Within DFT-r2SCAN, Fe2CoSn3 (Cmmm, orthorhombic) is found to have an imaginary dielectric function ε2 (interband only) at 0.5 eV of 56, an imaginary dielectric function ε2 (interband only) at 0.75 eV of 38, an imaginary dielectric function ε2 (interband only) at 1 eV of 38, an imaginary dielectric function ε2 (interband only) at 1.25 eV of 31, an imaginary dielectric function ε2 (interband only) at 1.5 eV of 20 and an imaginary dielectric function ε2 (interband only) at 2 eV of 13.
Within DFT-r2SCAN, Pd5InSn (P4/mmm, tetragonal) is found to have an imaginary dielectric function ε2 (interband only) at 0.5 eV of 17, an imaginary dielectric function ε2 (interband only) at 0.75 eV of 19, an imaginary dielectric function ε2 (interband only) at 1 eV of 42, an imaginary dielectric function ε2 (interband only) at 1.25 eV of 35, an imaginary dielectric function ε2 (interband only) at 1.5 eV of 35 and an imaginary dielectric function ε2 (interband only) at 2 eV of 20.
MoPtSi (Pnma) was studied in DFT-r2SCAN, where its imaginary dielectric function ε2 (interband only) at 0.5 eV equals 53, its imaginary dielectric function ε2 (interband only) at 0.75 eV equals 44, its imaginary dielectric function ε2 (interband only) at 1 eV equals 32, its imaginary dielectric function ε2 (interband only) at 1.25 eV equals 22, its imaginary dielectric function ε2 (interband only) at 1.5 eV equals 23 and its imaginary dielectric function ε2 (interband only) at 2 eV equals 27.
YCo2SnC (Cmcm, orthorhombic) was studied in DFT-r2SCAN, where its imaginary dielectric function ε2 (interband only) at 0.5 eV equals 19, its imaginary dielectric function ε2 (interband only) at 0.75 eV equals 22, its imaginary dielectric function ε2 (interband only) at 1 eV equals 30, its imaginary dielectric function ε2 (interband only) at 1.25 eV equals 27, its imaginary dielectric function ε2 (interband only) at 1.5 eV equals 22 and its imaginary dielectric function ε2 (interband only) at 2 eV equals 19.
Within DFT-r2SCAN, Rh2TaIn (I4/mmm, tetragonal) is found to have an imaginary dielectric function ε2 (interband only) at 0.5 eV of 39, an imaginary dielectric function ε2 (interband only) at 0.75 eV of 27, an imaginary dielectric function ε2 (interband only) at 1 eV of 21, an imaginary dielectric function ε2 (interband only) at 1.25 eV of 21, an imaginary dielectric function ε2 (interband only) at 1.5 eV of 20 and an imaginary dielectric function ε2 (interband only) at 2 eV of 20.
YNiAl2 (Cmcm, orthorhombic) was studied in DFT-r2SCAN, where its imaginary dielectric function ε2 (interband only) at 0.5 eV equals 36, its imaginary dielectric function ε2 (interband only) at 0.75 eV equals 23, its imaginary dielectric function ε2 (interband only) at 1 eV equals 18, its imaginary dielectric function ε2 (interband only) at 1.25 eV equals 28, its imaginary dielectric function ε2 (interband only) at 1.5 eV equals 30 and its imaginary dielectric function ε2 (interband only) at 2 eV equals 18.
Within DFT-r2SCAN, Y2Pt5Cu2Ga (P4/mbm, tetragonal) is found to have an imaginary dielectric function ε2 (interband only) at 3 eV of 11 and an imaginary dielectric function ε2 (interband only) at 5 eV of 7.3.
Within DFT-r2SCAN, ZrTa3B4 (Pmm2) is found to have an imaginary dielectric function ε2 (interband only) at 3 eV of 15 and an imaginary dielectric function ε2 (interband only) at 5 eV of 13.
Ti3W2MoB4 (Amm2, orthorhombic) was studied in DFT-r2SCAN, where its imaginary dielectric function ε2 (interband only) at 3 eV equals 17 and its imaginary dielectric function ε2 (interband only) at 5 eV equals 12.
Heusler GdCu2In was studied in DFT-r2SCAN, where its imaginary dielectric function ε2 (interband only) at 3 eV equals 9.7 and its imaginary dielectric function ε2 (interband only) at 5 eV equals 11.
Sr2AlGe (P21/m, monoclinic) was studied in DFT-r2SCAN, where its imaginary dielectric function ε2 (interband only) at 0.5 eV equals 3.6, its imaginary dielectric function ε2 (interband only) at 0.75 eV equals 7.4, its imaginary dielectric function ε2 (interband only) at 1 eV equals 9.5, its imaginary dielectric function ε2 (interband only) at 1.25 eV equals 10, its imaginary dielectric function ε2 (interband only) at 1.5 eV equals 13 and its imaginary dielectric function ε2 (interband only) at 2 eV equals 15.
ScCoPdSn (F-43m) was studied in DFT-r2SCAN, where its imaginary dielectric function ε2 (interband only) at 0.5 eV equals 23, its imaginary dielectric function ε2 (interband only) at 0.75 eV equals 18, its imaginary dielectric function ε2 (interband only) at 1 eV equals 46, its imaginary dielectric function ε2 (interband only) at 1.25 eV equals 30, its imaginary dielectric function ε2 (interband only) at 1.5 eV equals 20 and its imaginary dielectric function ε2 (interband only) at 2 eV equals 15.
Y6BiP3S2 (C2/m, monoclinic) was studied in DFT-r2SCAN, where its imaginary dielectric function ε2 (interband only) at 3 eV equals 7.8 and its imaginary dielectric function ε2 (interband only) at 5 eV equals 8.0.
Within DFT-r2SCAN, Fe3Co4Al (P4/mmm, tetragonal) is found to have an imaginary dielectric function ε2 (interband only) at 0.5 eV of 42, an imaginary dielectric function ε2 (interband only) at 0.75 eV of 15, an imaginary dielectric function ε2 (interband only) at 1 eV of 12, an imaginary dielectric function ε2 (interband only) at 1.25 eV of 20, an imaginary dielectric function ε2 (interband only) at 1.5 eV of 23 and an imaginary dielectric function ε2 (interband only) at 2 eV of 25.
La2PtS (R-3m, rhombohedral) was studied in r2SCAN+rVV10, where its imaginary dielectric function ε2 (interband only) at 0.5 eV equals 52, its imaginary dielectric function ε2 (interband only) at 0.75 eV equals 36, its imaginary dielectric function ε2 (interband only) at 1 eV equals 16, its imaginary dielectric function ε2 (interband only) at 1.25 eV equals 7.8, its imaginary dielectric function ε2 (interband only) at 1.5 eV equals 9.3 and its imaginary dielectric function ε2 (interband only) at 2 eV equals 2.8.
Within DFT-r2SCAN, Sr2MgAg2Zn (Ibam, orthorhombic) is found to have an imaginary dielectric function ε2 (interband only) at 3 eV of 3.1 and an imaginary dielectric function ε2 (interband only) at 5 eV of 2.7.